Computed values

Within r2SCAN, B₂Al₃As₄Sb (Imm2, no. 44) is found to have a transverse acoustic velocity v_T in polycrystalline form of 3.573 km/s and an elastic Debye temperature θ_D of 433.2 K.
MnCu₅Sb (P4/mmm, no. 123) was studied in SevenNet-l3i5 (machine-learned potential), where its lowest ω_opt(Γ) (< 0 if imaginary) equals 72.40 cm^-1.
Within OFR2, Ba₂MnMoO₆ (Fm-3m, no. 225) (external pressure of 10 GPa) (remark: doubtful) is found to have a total magnetic moment per atom of 0.10 μ_B/atom.
La₄FeCuCo₂Ge₈ (Cm, no. 8) (-3% isotropic strain within the (001) plane) was studied in PBEsol, where its volume per atom equals 18.3 Å³/atom.
Co3N (P6322) (no spin) was studied in LAK, where its N(E) within ~0.2 eV of E_F equals 1.633 states/eV per atom.
CoAlCl₆ (C2/m, no. 12) was studied in r²SCAN+rVV10 (remark: doubtful), where its m_e* equals 5.73 m0.
Within HSE06, CoPd₄Ni₂Cu (P4mm, no. 99) (remark: doubtful: it relaxed to a cell whose proportions differ from the given one's by over 8%) is found to have a total magnetic moment per atom of 0.69 μ_B/atom.
TaMo₂N₃ (R32, no. 155) was studied in PET-MAD-S 1.6 (machine-learned potential), where its formation energy equals -0.73 eV per atom.
ordered Zr₀.₅Ti₀.₅O₂ (I4₁md, no. 109) was studied in rigid-ion Morse (force field), where its volume per atom equals 11.7 Å³/atom.
NaCoRhF6 (P312) was studied in PBEsol+U, where its largest local magnetic moment (spin contribution) equals 2.716 μ_B.
InGaAl8As4P6 (Pm) (+1.5% biaxial strain in the (001) plane, other dimensions held) was studied in TASK (remark: doubtful), where its m_e* equals 0.34 m0.
Within OFR2, NpCuSe₂ (P2₁/c, no. 14) is found to have a total magnetic moment per atom of 1.00 μ_B/atom.
ScNb₄Fe₅ (P4/mmm, no. 123) was studied in PBEsol, where its density equals 8.275 g/cm3, its ⟨d_NN⟩ equals 2.606 Å, its unit-cell edge length a equals 3.026 Å, its unit cell dimension c equals 15.25 Å and its mean distance between the niobium site and the 8 closest atoms equals 2.608 Å.
Within MACE-MPA-0 (machine-learned potential), NaCu₂VSe₄ (P-42m, no. 111) is found to have a lowest ω_opt(Γ) (< 0 if imaginary) of 55.49 cm^-1.
TiCoGe (P6₃mc, no. 186) was studied in r2SCAN, where its lowest ω_opt(Γ) (< 0 if imaginary) equals 134.4 cm^-1.
MgPd₄Zn₂Ga (Cmmm, no. 65) was studied in PBEsol, where its N(E) within ~0.4 eV of E_F equals 0.302 states/eV per atom.